DFT results

nitrogen vacancy near the interface of (0001)-oriented Al$_{0.25}$Ga$_{0.75}$N with Al$_{2}$O$_{3}$, interface 1: Al$_{2}$O$_{3}$ on the (0001) Ga-terminated face of Al$_{0.25}$Ga$_{0.75}$N, site 1.5 Å into the Al$_{0.25}$Ga$_{0.75}$N, 1 Al + 3 Ga bonded | HSE06 hybrid DFT (remark: one site in one model; one charge is only metastable; this method missed its lab check) | (-1/-2) charge transition level above the VBM of Al$_{0.25}$Ga$_{0.75}$N 4.29 eV | conduction band minimum of Al$_{0.25}$Ga$_{0.75}$N minus the (-1/-2) charge transition level -0.58 eV | (-1/-2) charge transition level above the a-Al$_{2}$O$_{3}$ VBM 4.51 eV | trap depth below the conduction band of amorphous Al$_{2}$O$_{3}$, -1/-2 transition 0.92 eV | (-2/-3) charge transition level above the VBM of Al$_{0.25}$Ga$_{0.75}$N 4.29 eV | conduction band minimum of Al$_{0.25}$Ga$_{0.75}$N minus the (-2/-3) charge transition level -0.58 eV
a Ga dangling bond (backed by three N) near the interface of Si3N4 on the polar faces of Al0.25Ga0.75N, 0.6 Å into the Al0.25Ga0.75N from interface 1, the metal face, (0001), of Al0.25Ga0.75N against Si3N4 | TASK (remark: one site in one model; the defect moves or rebonds away from this site; the same calculation in HSE06 failed its lab check on Si and SiC) | (+1/-1) charge transition level above the VBM of Al$_{0.25}$Ga$_{0.75}$N 2.21 eV